Calculated properties

the reaction Ir(CH2CHCH2)(CO)2* → Ir(CO)2* + CH2CHCH2* on Ir(211) by r²SCAN+rVV10//rev-vdW-DF2 (remark: this method puts whole depositions too far uphill) => reaction energy E_rxn, non-interacting separate adsorbates -0.78 eV
porous organosilicate glass (SiCOH) with two methyl groups to three Si (modelled as Si27C18O45H54), reaction Si-CH3 + NH3 → Si-NH2 + CH4 of one molecule with one Si-CH3 bond, at one 1.83 Å bond picked as typical, with the attacked Si bonded to 3 O and 1 C, and the leaving C to 3 H and 1 Si at angles of 110°, 110° and 112° to the bond by r²SCAN+rVV10 (remark: this method missed its lab check on reaction energies; the glass is a bond-switching model) => reaction energy (relative to the gas-phase molecule and pristine glass, by-product in the gas phase, negative if exothermic) -0.68 eV
reaction Ti(NH3)Cp2* → TiCp2* + NH3* on N/Ti-terminated TiN(100) by rev-vdW-DF2 (remark: this method puts whole depositions too far uphill) => reaction energy E_rxn, non-interacting separate adsorbates -0.14 eV
dissociation of adsorbed MoI3 into MoI2* and I* on Si-terminated Mo3Si(110) by optB88-vdW//rev-vdW-DF2 (remark: this method puts whole depositions too far uphill) => reaction energy E_rxn, non-interacting separate adsorbates 0.12 eV
the reaction Ti(N(CH3)2)2Cl2* + AlH3* → Ti(N(CH3)2)2Cl* + AlH3Cl* on Al-terminated γ-TiAl(110) by RPBE//rev-vdW-DF2 (remark: this method puts whole depositions too far uphill; a bond is so stretched that an adsorbate may be little more than its pieces) => reaction energy E_rxn, non-interacting separate adsorbates -0.66 eV
organosilicate glass (SiCOH) with one methyl group to each Si (modelled as Si22C22O33H66), reaction Si-O + HF → Si-F + H-O of one molecule with one Si-O bond, lowest found in a search over such bonds by r²SCAN on r²SCAN+rVV10 geometries (remark: the same calculation in r2SCAN+rVV10 missed its lab check on reaction energies; the glass is a bond-switching model) => reaction energy relative to the gas-phase molecule and the pristine glass (negative = exothermic) -0.72 eV
elementary step CN* -> C* + N* on the Ru(0001) surface by RPBE//rev-vdW-DF2 (remark: not checked against measurements) => reaction energy E_rxn, non-interacting separate adsorbates -0.79 eV
reaction Ir(Me-amd)(CO)2* + H* → Ir(CO)2* + HMe-amd* on Si-terminated IrSi(011) (axes b < a < c), HMe-amd: N,N'-dimethylacetamidine, Me-amd: N,N'-dimethylacetamidinate by optB88-vdW//rev-vdW-DF2 (remark: this method puts whole depositions too far uphill) => reaction energy E_rxn, non-interacting separate adsorbates -0.73 eV
decomposition of adsorbed Mo(CO)(NO) to adsorbed Mo(NO) and adsorbed CO on the Mo(110) surface by r²SCAN+rVV10//rev-vdW-DF2 (remark: this method puts whole depositions too far uphill; a ligand is bound by another atom than usual) => reaction energy E_rxn, non-interacting separate adsorbates 0.70 eV
decomposition of adsorbed CH3CH(C)NC(CH3)NCH(CH)CH3 to adsorbed CH3CH(CH)NC(CH3)N and adsorbed CH3CHC on the Co(0001) surface by RPBE//rev-vdW-DF2 (remark: not checked against measurements) => reaction energy E_rxn, non-interacting separate adsorbates -0.53 eV
Hf–CH3NCH2 bond cleavage in adsorbed Hf(CH3NCH2), giving Hf* + CH3NCH2*, on Hf/N-terminated HfN(100) by optB88-vdW//rev-vdW-DF2 (remark: this method puts whole depositions too far uphill; the program warned about an electronic state) => reaction energy E_rxn, non-interacting separate adsorbates 1.09 eV
bond-breaking step that turns adsorbed AlHF2 into adsorbed AlHF plus fluorine adatom on Al/Co-terminated CoAl(110) by rev-vdW-DF2 (remark: this method puts whole depositions too far uphill) => reaction energy E_rxn, non-interacting separate adsorbates 0.66 eV
reaction W(N(CH3)2)2* + O* → W(CH3NCH2)(N(CH3)2)* + OH* on W(110) by r²SCAN+rVV10//rev-vdW-DF2 (remark: this method puts whole depositions too far uphill) => reaction energy E_rxn, non-interacting separate adsorbates 0.49 eV
ALD surface step RhCl* + H* → Rh* + HCl* on the Al/Rh-terminated RhAl(110) slab by r²SCAN+rVV10//rev-vdW-DF2 (remark: this method puts whole depositions too far uphill) => reaction energy E_rxn, non-interacting separate adsorbates 1.66 eV
the reaction ScBr3* + H* → ScBr2* + HBr* on Al/Sc-terminated Al3Sc(111) by RPBE//rev-vdW-DF2 (remark: this method puts whole depositions too far uphill) => reaction energy E_rxn, non-interacting separate adsorbates 2.36 eV
a-SiO2 (4.1 OH/nm²), reaction O-H* + CoCp2 → O-Co(C5H5)* + CpH (CoCp2 = bis(cyclopentadienyl)cobalt) at a full inhibitor layer of acetic acid (bound by AcOH + OH* → C2H3O2* + H2O; 3.4 per nm²), less one molecule per cell,, 1.45 nm² cell by rev-vdW-DF2//r²SCAN+rVV10 (remark: not checked against measurements; its electronic state is in doubt; one patch of a glass that a learned potential made; the slab has a lower form) => reaction energy to the fully separated products, referenced to the separated reactants 1.19 eV